First-principles data

formula  system  theory  remark  film energy relative to the wurtzite-type film [meV per formula unit]
B-doped layered hexagonal Al₀.₇₅Sc₀.₂₅N (8.33% of cation sites, layers held flat)  in-plane lattice fixed to that of wurtzite (0001) at +3% biaxial strain, one Al₃₂Sc₁₂B₄N₄₈ special quasirandom structure  DFT-LDA  not checked against measurements  77.4